{"compound": "Cr3Mg2S8Sc", "space_group": "R-3m", "method": "r2SCAN", "bulk modulus K [GPa]": 83}
{"compound": "BiCLa2Mg", "space_group": "P4/mmm", "method": "r²SCAN+rVV10", "bulk modulus K [GPa]": 70}
{"compound": "ScIr2Sn2", "space_group": "Pmmn", "method": "r2SCAN", "bulk modulus K [GPa]": 152}
{"compound": "BeCdS2", "space_group": "I-42d", "method": "r2SCAN", "bulk modulus K [GPa]": 76}
{"compound": "CuNiFe2Cr8S16", "space_group": "R3m", "method": "r2SCAN", "bulk modulus K [GPa]": 94}
{"compound": "BaSrAg2As2", "space_group": "P-3m1", "method": "r²SCAN+rVV10", "bulk modulus K [GPa]": 56}
{"compound": "ThHg3", "space_group": "P63/mmc", "method": "r2SCAN", "bulk modulus K [GPa]": 82}
{"compound": "Y4ScP5", "space_group": "I4/m", "method": "r2SCAN", "bulk modulus K [GPa]": 91}
{"compound": "CrFePd4", "space_group": "P4/mmm", "method": "r2SCAN", "bulk modulus K [GPa]": 167}
{"compound": "Al2H6K2O7", "space_group": "Aea2", "method": "r2SCAN", "bulk modulus K [GPa]": 34}
{"compound": "LaMg2Zn3", "space_group": "P6/mmm", "method": "r2SCAN", "bulk modulus K [GPa]": 57}
{"compound": "Al4ErNi", "space_group": "Cmcm", "method": "r2SCAN", "bulk modulus K [GPa]": 103}